With PBE, we obtain for a (112̄0)-oriented surface of Si₂CGe (R3m, No. 160) (7.0 Å film) (remark: doubtful: it includes the strain energy of another functional's geometry) a surface energy of 1.08 J/m2. Calculations on a (110)-oriented surface of Pb₂MgSeTe₂ (I4mm, No. 107) (9.4 Å film) with PBE yield a surface energy of 0.19 J/m2. Calculations on a (010)-oriented surface of ordered Ta₀.₅Nb₀.₅P₂ (Cm, No. 8) (9.7 Å film) with PW91 (remark: doubtful: it includes the strain energy of another functional's geometry) yield a surface energy of 1.93 J/m2. Calculations on a (112̄0)-oriented surface of Cs₂O (R3̄m, No. 166) (4.3 Å film) with PET-OMat-S+D3(BJ) (machine-learned potential) yield a surface energy of 0.19 J/m2. With PBEsol, we obtain for a (101)-oriented surface of φ-AgIn₂ (I4/mcm, No. 140) (11.2 Å film) (remark: doubtful: it includes the strain energy of another functional's geometry) a surface energy of 0.62 J/m2. With PBE, we obtain for a (010)-oriented surface of HfGeO₄ (Cmmm, No. 65) (6.7 Å film) a surface energy of 0.84 J/m2. With PBEsol, we obtain for a (112̄0)-oriented surface of WAlN₂ (P3m1, No. 156) (7.4 Å film) a surface energy of 1.53 J/m2. With PBEsol, we obtain for a (112̄0)-oriented surface of Pd₂BiSb (P6̄m2, No. 187) (10.5 Å film) (remark: doubtful: it includes the strain energy of another functional's geometry) a surface energy of 0.83 J/m2. With PBE, we obtain for a (100)-oriented surface of Hf₂Mo₂CN (Cmmm, No. 65) (10.4 Å film) (remark: doubtful: it includes the strain energy of another functional's geometry) a surface energy of 2.12 J/m2. With r²SCAN, we obtain for a (112̄0)-oriented surface of ordered Mg₀.₂Zn₀.₈S (R3m, No. 160) (3.9 Å film) a surface energy of 0.45 J/m2. Calculations on a (110)-oriented surface of ordered Ta₀.₅Nb₀.₅Ru (P4/mmm, No. 123) (4.3 Å film) with PET-MAD-S 1.6 (machine-learned potential) yield a surface energy of 2.58 J/m2. With PBEsol, we obtain for a (010)-oriented surface of AlH₃ (Pnnm, No. 58) (7.3 Å film) (remark: doubtful: the cells may differ in a second way, such as a distortion that only some of them made, so their differences needn't come from the stated change) a surface energy of 0.26 J/m2. With r²SCAN, we obtain for a (100)-oriented surface of ordered PdGe₀.₅Si₀.₅ (Pmn2₁, No. 31) (5.2 Å film) (remark: doubtful: it includes the strain energy of another functional's geometry) a surface energy of 1.26 J/m2. Calculations on the (111) surface of Ru2P (Fm-3m) (15.8 Å film) with r²SCAN yield a surface energy of 1.88 J/m2. Calculations on a (110)-oriented surface of NaC (I4₁/acd, No. 142) (7.1 Å film) with PBEsol yield a surface energy of 0.47 J/m2. Calculations on a (101̄0)-oriented surface of hcp Hf (11.0 Å film) with PET-OMat-S (machine-learned potential) yield a surface energy of 1.98 J/m2. Calculations on a (100)-oriented surface of LiCuO₂ (C2/m, No. 12) (5.0 Å film) with PBE+U (remark: doubtful: it includes the strain energy of another functional's geometry) yield a surface energy of 0.10 J/m2. With Stillinger-Weber (force field), we obtain for a (112̄0)-oriented surface of ZnCd₂Se₂Te (P3m1, No. 156) (8.8 Å film) a surface energy of 0.76 J/m2. With PET-OMat-S (machine-learned potential), we obtain for the (001) surface of TiAu4 (I4/m) (5.9 Å film) a surface energy of 1.36 J/m2. Calculations on a (112̄0)-oriented surface of InGaMgO₄ (R3m, No. 160) (5.1 Å film) with LDA (remark: doubtful: it includes the strain energy of another functional's geometry) yield a surface energy of 1.53 J/m2. Calculations on the (100) surface of alpha-As2Te3 (C2/m) (7.0 Å film) with PBEsol (remark: doubtful: it includes the strain energy of another functional's geometry) yield a surface energy of 0.10 J/m2. Calculations on the (11-20) surface of Si3CGe2 (P3m1) (7.3 Å film) with PBE (remark: doubtful: it includes the strain energy of another functional's geometry) yield a surface energy of 0.55 J/m2. Calculations on a (110)-oriented surface of CuInTe₂ (I4̄2d, No. 122) (6.5 Å film) with PET-OMat-S (machine-learned potential) yield a surface energy of 0.27 J/m2. Calculations on a (112̄0)-oriented surface of ordered Hg₀.₅Zn₀.₅Te (R3m, No. 160) (8.9 Å film) with PET-OMat-S+D3(BJ) (machine-learned potential) yield a surface energy of 0.31 J/m2.